First-principles data

Task: estimate the r2SCAN+rVV10 result for SbSe glass (remark: a learned potential made the glass).
Answer: gravimetric density 5.417 g/cm³, Young's modulus of elasticity 21.7 GPa, mean coordination 2.64 and formation energy relative to the pure elements -0.127 eV atom⁻¹

Task: estimate the r2SCAN with HSE06's shift result for Sn₂₇.₆In₆.₉O₆₅.₅ glass (remark: a learned potential made the glass).
Answer: computed Tauc gap 2.13 eV and refractive index n at λ = 633 nm 2.091